crystal, case, functional, remark, result
bare (100) face of TiN, "Mo(CO)6 adsorbed on a full inhibitor layer of benzaldehyde (bound by benzaldehyde → benzaldehyde*; 2.2 per nm²), less one molecule per cell,, 1.78 nm² surface unit cell", transition-state theory on rev-vdW-DF2//r2SCAN+rVV10, not checked against measurements; its electronic state is in doubt; with estimated vibrations, kB T² d ln k_des/dT for molecular desorption at 250 °C 0.73 eV; log10 of the molecular desorption rate constant in s⁻¹ at 150 °C 10.2; log10 of the molecular desorption rate constant in s⁻¹ at 250 °C 11.9; log10 of the molecular desorption rate constant in s⁻¹ at 350 °C 13.0
amorphous WO3 with 4.1 OH per nm² (a model of tungsten's native oxide), "HfCl4 adsorbed on a full inhibitor layer of butylphosphonic acid (bound by BuPO3H2 + OH* → PC4H10O3* + H2O; 1.4 per nm²), less one molecule per cell,, 1.46 nm² cell", transition-state theory on optB88-vdW//r2SCAN+rVV10, not checked against measurements; one patch of a glass that a learned potential made; with estimated vibrations, kB T² d ln k_des/dT for molecular desorption at 250 °C 1.13 eV; log10 of the molecular desorption rate constant in s⁻¹ at 150 °C 3.8; log10 of the molecular desorption rate constant in s⁻¹ at 250 °C 6.4; log10 of the molecular desorption rate constant in s⁻¹ at 350 °C 8.1
amorphous SiO2 functionalized with 4.1 Si-CH3 groups per square nanometer, "bis(cyclopentadienyl)ruthenium adsorbed, 1.45 nm² surface unit cell", transition-state theory on optB88-vdW//r2SCAN+rVV10, not checked against measurements; one patch of a glass that a learned potential made; the slab may have a lower form, kB T² d ln k_des/dT for molecular desorption at 250 °C 0.56 eV; log10 of the molecular desorption rate constant in s⁻¹ at 150 °C 9.5; log10 of the molecular desorption rate constant in s⁻¹ at 250 °C 10.8; log10 of the molecular desorption rate constant in s⁻¹ at 350 °C 11.7; log10 of the molecular desorption rate constant in s⁻¹ at 450 °C 12.3
hydroxylated wz-ZnO(0001) slab with a bridging OH surface density of 5.6 nm⁻², "bis(ethylcyclopentadienyl)ruthenium adsorbed on a full inhibitor layer of aniline (bound by aniline + OH* → C6H6N* + H2O; 4.9 per nm²), less one molecule per cell,, 1.44 nm² surface unit cell", transition-state theory on r2SCAN+rVV10, not checked against measurements; the polar slab has an unscreened field; with estimated vibrations, kB T² d ln k_des/dT for molecular desorption at 250 °C 0.62 eV; log10 of the prefactor of molecular desorption in s⁻¹ at 250 °C 18.2; log10 of the molecular desorption rate constant in s⁻¹ at 150 °C 10.9; log10 of the molecular desorption rate constant in s⁻¹ at 250 °C 12.3
Si(100)-(2×1) surface with one OH and one H per dimer and all OH groups aligned on one side of the row, "tricarbonyl(trimethylenemethane)ruthenium adsorbed, 1.18 nm² surface unit cell", transition-state theory on r2SCAN+rVV10, not checked against measurements, kB T² d ln k_des/dT for molecular desorption at 250 °C 0.45 eV; log10 of the prefactor of molecular desorption in s⁻¹ at 250 °C 17.3; log10 of the molecular desorption rate constant in s⁻¹ at 150 °C 12.0; log10 of the molecular desorption rate constant in s⁻¹ at 250 °C 13.0
clean (111) facet of Pt, "MoCl5 adsorbed on a full inhibitor layer of butylphosphonic acid (bound by BuPO3H2 → PC4H10O3* + ½ H2; 4.8 per nm²), less one molecule per cell,, 1.67 nm² surface unit cell", transition-state theory on optB88-vdW//r2SCAN+rVV10, not checked against measurements; the reference layer relaxed to a lower form; with estimated vibrations, kB T² d ln k_des/dT for molecular desorption at 400 °C 1.65 eV; log10 of the molecular desorption rate constant in s⁻¹ at 250 °C 2.2; log10 of the molecular desorption rate constant in s⁻¹ at 400 °C 5.8; log10 of the molecular desorption rate constant in s⁻¹ at 550 °C 8.0
a-Si3N4 with 4.3 NH2/nm² and 4.3 NH/nm², "tricarbonyl(trimethylenemethane)ruthenium adsorbed on a full inhibitor layer of octylphosphonic acid (bound by OctPO3H2 + NH2* → PC8H18O3* + NH3; 4.3 per nm²), less one molecule per cell,, 1.16 nm² surface unit cell", transition-state theory on rev-vdW-DF2//r2SCAN+rVV10, "not checked against measurements; energies may be too low, as the slab itself rearranged; one patch of a glass that a learned potential made; the reference layer relaxed to a lower form; the slab has a lower form; with estimated vibrations", kB T² d ln k_des/dT for molecular desorption at 250 °C 0.52 eV; log10 of the molecular desorption rate constant in s⁻¹ at 150 °C 11.4; log10 of the molecular desorption rate constant in s⁻¹ at 250 °C 12.6
amorphous Al2O3 slab terminated by 7.2 F per nm², "bis(cyclopentadienyl)ruthenium adsorbed, 1.11 nm² surface unit cell", transition-state theory on optB88-vdW//r2SCAN+rVV10, not checked against measurements; one patch of a glass that a learned potential made; the slab has a lower form, kB T² d ln k_des/dT for molecular desorption at 250 °C 0.96 eV; log10 of the molecular desorption rate constant in s⁻¹ at 150 °C 5.2; log10 of the molecular desorption rate constant in s⁻¹ at 250 °C 7.4; log10 of the molecular desorption rate constant in s⁻¹ at 350 °C 8.9; log10 of the molecular desorption rate constant in s⁻¹ at 450 °C 9.9
"Cu2O(100) surface bearing 5.6 bridging OH groups per nm², representing the native oxide of copper", "HfCl4 adsorbed on a full inhibitor layer of 3-hexyne (bound by hexyne + H* → C6H11*; 2.8 per nm²), 1.43 nm² surface unit cell", transition-state theory on r2SCAN+rVV10, not checked against measurements; it binds more strongly between the inhibitors; with estimated vibrations, kB T² d ln k_des/dT for molecular desorption at 250 °C 1.52 eV; log10 of the prefactor of molecular desorption in s⁻¹ at 250 °C 18.2; log10 of the molecular desorption rate constant in s⁻¹ at 250 °C 3.5; log10 of the molecular desorption rate constant in s⁻¹ at 350 °C 5.8
hydroxylated monoclinic ZrO2(-111) with 4.5 bridging OH nm⁻², "MoCl5 adsorbed on a full inhibitor layer of ethanol (bound by EtOH + OH* → C2H5O* + H2O; 4.5 per nm²), less one molecule per cell,, 1.33 nm² surface unit cell", transition-state theory on HSE06-D3(BJ)//r2SCAN+rVV10, not checked against measurements; with estimated vibrations, kB T² d ln k_des/dT for molecular desorption at 400 °C 1.94 eV; log10 of the molecular desorption rate constant in s⁻¹ at 250 °C -1.0; log10 of the molecular desorption rate constant in s⁻¹ at 400 °C 3.2; log10 of the molecular desorption rate constant in s⁻¹ at 550 °C 5.9
clean (110) facet of W, "trichloro(cyclopentadienyl)hafnium adsorbed on a full inhibitor layer of aniline (bound by aniline → C6H6N* + ½ H2; 2.7 per nm²), 1.48 nm² surface unit cell", transition-state theory on r2SCAN+rVV10, not checked against measurements; with estimated vibrations, kB T² d ln k_des/dT for molecular desorption at 250 °C 0.66 eV; log10 of the prefactor of molecular desorption in s⁻¹ at 250 °C 17.8; log10 of the molecular desorption rate constant in s⁻¹ at 150 °C 9.9; log10 of the molecular desorption rate constant in s⁻¹ at 250 °C 11.4; log10 of the molecular desorption rate constant in s⁻¹ at 350 °C 12.4
clean (0001) facet of Ru, "H2O adsorbed on a full inhibitor layer of methanesulfonic acid (bound by MeSO3H → CH3SO3* + ½ H2; 5.7 per nm²), 1.57 nm² surface unit cell", transition-state theory on rev-vdW-DF2//r2SCAN+rVV10, r2SCAN+rVV10 missed its lab check on layers' densities and losses; the reference surface relaxed to a lower form, kB T² d ln k_des/dT for molecular desorption at 250 °C 0.37 eV; log10 of the molecular desorption rate constant in s⁻¹ at 150 °C 10.3; log10 of the molecular desorption rate constant in s⁻¹ at 250 °C 11.2; log10 of the molecular desorption rate constant in s⁻¹ at 350 °C 11.8; log10 of the molecular desorption rate constant in s⁻¹ at 450 °C 12.1
amorphous HfO2 with 6.7 OH/nm², "H2O adsorbed on a full inhibitor layer of iodoethane (bound by EtI → C2H5* + I*; 1.7 per nm²), 1.19 nm² surface unit cell", transition-state theory on optB88-vdW//r2SCAN+rVV10, r2SCAN+rVV10 missed its lab check on layers' densities and losses; one patch of a glass that a learned potential made, kB T² d ln k_des/dT for molecular desorption at 250 °C 0.62 eV; log10 of the molecular desorption rate constant in s⁻¹ at 150 °C 8.8; log10 of the molecular desorption rate constant in s⁻¹ at 250 °C 10.2; log10 of the molecular desorption rate constant in s⁻¹ at 350 °C 11.2; log10 of the molecular desorption rate constant in s⁻¹ at 450 °C 11.8
clean (111) facet of Rh, "MoO2Cl2 adsorbed on a full inhibitor layer of butanethiol (bound by BuSH → C4H9S* + ½ H2; 7.0 per nm²), less one molecule per cell,, 0.99 nm² surface unit cell", transition-state theory on r2SCAN+rVV10, not checked against measurements; r2SCAN+rVV10's magnetism here may be an artefact; the reference layer relaxed to a lower form; with estimated vibrations, kB T² d ln k_des/dT for molecular desorption at 400 °C 0.55 eV; log10 of the prefactor of molecular desorption in s⁻¹ at 400 °C 16.4; log10 of the molecular desorption rate constant in s⁻¹ at 250 °C 11.1; log10 of the molecular desorption rate constant in s⁻¹ at 400 °C 12.3; log10 of the molecular desorption rate constant in s⁻¹ at 550 °C 13.0
"bare CoSi2(111), ending in a Si-Co-Si trilayer", "MoCl5 adsorbed on a full inhibitor layer of (dimethylamino)trimethylsilane (bound by SiMe3(NMe2) → SiC5H14N* + H*; 2.7 per nm²), less one molecule per cell,, 1.10 nm² cell", transition-state theory on r2SCAN+rVV10, "not checked against measurements; the adsorbed precursor is ionized, so this holds only at about one per cell; with estimated vibrations", kB T² d ln k_des/dT for molecular desorption at 400 °C 1.23 eV; log10 of the prefactor of molecular desorption in s⁻¹ at 400 °C 16.8; log10 of the molecular desorption rate constant in s⁻¹ at 250 °C 4.9; log10 of the molecular desorption rate constant in s⁻¹ at 400 °C 7.6; log10 of the molecular desorption rate constant in s⁻¹ at 550 °C 9.3
"amorphous MoO3 with an OH density of 4.1 nm⁻², as a model of native Mo oxide", "MoO2Cl2 adsorbed on a full inhibitor layer of pyridine (bound by pyridine → C5H4N* + H*; 2.0 per nm²), 1.46 nm² surface unit cell", transition-state theory on optB88-vdW//r2SCAN+rVV10, not checked against measurements; a structure isn't fully relaxed; its electronic state is in doubt; one patch of a glass that a learned potential made; with estimated vibrations, kB T² d ln k_des/dT for molecular desorption at 400 °C 1.77 eV; log10 of the molecular desorption rate constant in s⁻¹ at 250 °C 0.6; log10 of the molecular desorption rate constant in s⁻¹ at 400 °C 4.4; log10 of the molecular desorption rate constant in s⁻¹ at 550 °C 6.8
"NH2/OH/NH-terminated amorphous Si2N2O (1.7, 3.4 and 3.4 groups/nm², respectively)", "tetrakis(dimethylamido)hafnium adsorbed on a full inhibitor layer of (dimethylamino)trimethylsilane (bound by SiMe3(NMe2) + H* → SiC3H9* + C2H7N; 2.5 per nm²), less one molecule per cell,, 1.18 nm² surface unit cell", transition-state theory on HSE06-D3(BJ)//r2SCAN+rVV10, not checked against measurements; one patch of a glass that a learned potential made; the slab has a lower form; with estimated vibrations, kB T² d ln k_des/dT for molecular desorption at 250 °C 0.81 eV; log10 of the molecular desorption rate constant in s⁻¹ at 150 °C 9.4; log10 of the molecular desorption rate constant in s⁻¹ at 250 °C 11.3; log10 of the molecular desorption rate constant in s⁻¹ at 350 °C 12.5
wurtzite CoO(0001) with 5.7 bridging OH per nm² (a model of native cobalt oxide), "MoCl5 adsorbed on a full inhibitor layer of butylphosphonic acid (bound by BuPO3H2 → PC4H10O3* + H*; 2.8 per nm²), 1.40 nm² surface unit cell", transition-state theory on r2SCAN+rVV10, not checked against measurements; with estimated vibrations, kB T² d ln k_des/dT for molecular desorption at 400 °C 1.91 eV; log10 of the prefactor of molecular desorption in s⁻¹ at 400 °C 17.5; log10 of the molecular desorption rate constant in s⁻¹ at 250 °C -1.0; log10 of the molecular desorption rate constant in s⁻¹ at 400 °C 3.2; log10 of the molecular desorption rate constant in s⁻¹ at 550 °C 5.8
hexagonal La2O3(0001) surface with a hydroxyl density of 10.0 OH/nm², "tricarbonyl(trimethylenemethane)ruthenium adsorbed on a full inhibitor layer of aniline (bound by aniline + OH* → C6H6N* + H2O; 3.3 per nm²), less one molecule per cell,, 1.20 nm² surface unit cell", transition-state theory on r2SCAN+rVV10, "not checked against measurements; the slab has a lower form; the surface has many forms, and lower ones may exist; with estimated vibrations", kB T² d ln k_des/dT for molecular desorption at 250 °C 0.69 eV; log10 of the prefactor of molecular desorption in s⁻¹ at 250 °C 17.6; log10 of the molecular desorption rate constant in s⁻¹ at 150 °C 9.3; log10 of the molecular desorption rate constant in s⁻¹ at 250 °C 10.9; log10 of the molecular desorption rate constant in s⁻¹ at 350 °C 11.9
"amorphous Ta2O5 with 4.7 OH per nm², carrying the product of O-H* + Ru(EtCp)(NC4H4) → O-Ru(EtCp)* + pyrrole", "H2 adsorbed, 1.27 nm² cell", transition-state theory on ωB97M-V//r2SCAN+rVV10, not checked against measurements; one patch of a glass that a learned potential made; the slab has a lower form, kB T² d ln k_des/dT for molecular desorption at 250 °C 0.35 eV; log10 of the molecular desorption rate constant in s⁻¹ at 150 °C 11.2; log10 of the molecular desorption rate constant in s⁻¹ at 250 °C 12.0; log10 of the molecular desorption rate constant in s⁻¹ at 350 °C 12.5; log10 of the molecular desorption rate constant in s⁻¹ at 450 °C 12.9
bare (110) face of NiAl, "MoOCl4 adsorbed, 0.92 nm² surface unit cell", transition-state theory on optB88-vdW//r2SCAN+rVV10, not checked against measurements, kB T² d ln k_des/dT for molecular desorption at 250 °C 2.85 eV; log10 of the molecular desorption rate constant in s⁻¹ at 150 °C -16.8; log10 of the molecular desorption rate constant in s⁻¹ at 250 °C -10.3; log10 of the molecular desorption rate constant in s⁻¹ at 350 °C -5.9; log10 of the molecular desorption rate constant in s⁻¹ at 450 °C -2.8
2×1 reconstruction of the Si0.5Ge0.5 (100) surface terminated with one hydrogen per dimerized atom, "MoOCl4 adsorbed, 1.22 nm² surface unit cell", transition-state theory on optB88-vdW//r2SCAN+rVV10, not checked against measurements; an electron probably moves on adsorption; one random arrangement of the alloy, kB T² d ln k_des/dT for molecular desorption at 250 °C 0.93 eV; log10 of the molecular desorption rate constant in s⁻¹ at 150 °C 5.5; log10 of the molecular desorption rate constant in s⁻¹ at 250 °C 7.6; log10 of the molecular desorption rate constant in s⁻¹ at 350 °C 9.0; log10 of the molecular desorption rate constant in s⁻¹ at 450 °C 10.0
bare Mo(110), "MoF6 adsorbed on a full inhibitor layer of ethanol (bound by EtOH → C2H5O* + ½ H2; 5.9 per nm²), less one molecule per cell,, 1.54 nm² cell", transition-state theory on r2SCAN+rVV10, "not checked against measurements; the inhibitors move aside, over an unknown barrier; the reference layer relaxed to a lower form; with estimated vibrations", kB T² d ln k_des/dT for molecular desorption at 400 °C 4.03 eV; log10 of the prefactor of molecular desorption in s⁻¹ at 400 °C 16.2; log10 of the molecular desorption rate constant in s⁻¹ at 250 °C -22.7; log10 of the molecular desorption rate constant in s⁻¹ at 400 °C -14.0; log10 of the molecular desorption rate constant in s⁻¹ at 550 °C -8.5
bare Cu(110), "tricarbonyl(trimethylenemethane)ruthenium adsorbed on a full inhibitor layer of aniline (bound by aniline → C6H6N* + ½ H2; 3.7 per nm²), 1.08 nm² cell", transition-state theory on r2SCAN+rVV10, not checked against measurements; with estimated vibrations, kB T² d ln k_des/dT for molecular desorption at 250 °C 0.54 eV; log10 of the prefactor of molecular desorption in s⁻¹ at 250 °C 17.6; log10 of the molecular desorption rate constant in s⁻¹ at 150 °C 11.1; log10 of the molecular desorption rate constant in s⁻¹ at 250 °C 12.4
bare RuO2(110), "HfCl4 adsorbed on a full inhibitor layer of aniline (bound by aniline → C6H6N* + H*; 1.7 per nm²), less one molecule per cell,, 1.18 nm² cell", transition-state theory on rev-vdW-DF2//r2SCAN+rVV10, not checked against measurements; its electronic state is in doubt; r2SCAN+rVV10's magnetism here may be an artefact; with estimated vibrations, kB T² d ln k_des/dT for molecular desorption at 250 °C 3.13 eV; log10 of the molecular desorption rate constant in s⁻¹ at 150 °C -19.0; log10 of the molecular desorption rate constant in s⁻¹ at 250 °C -11.9; log10 of the molecular desorption rate constant in s⁻¹ at 350 °C -7.1
"NiSi(010) without adsorbates, in the Pnma convention that takes b as the shortest axis", "MoCl5 adsorbed on a full inhibitor layer of (dimethylamino)trimethylsilane (bound by SiMe3(NMe2) → SiC5H14N* + ½ H2; 0.9 per nm²), 1.13 nm² surface unit cell", transition-state theory on rev-vdW-DF2//r2SCAN+rVV10, not checked against measurements; the slab has a lower form; with estimated vibrations, kB T² d ln k_des/dT for molecular desorption at 400 °C 3.21 eV; log10 of the molecular desorption rate constant in s⁻¹ at 250 °C -13.4; log10 of the molecular desorption rate constant in s⁻¹ at 400 °C -6.5; log10 of the molecular desorption rate constant in s⁻¹ at 550 °C -2.2